When CdMnAsCl (R3m, No. 160) (+1% biaxial strain in the (10-10) plane) is calculated with GGA-PBE (remark: not the ground state), the strain component in the direction normal to (10-10) is -1.184 %.
When YZnPO (R-3m, No. 166) (+1.6% biaxial strain in the (10-10) plane) is calculated with GGA-PBEsol, the strain component in the direction normal to (10-10) is -1.060 %.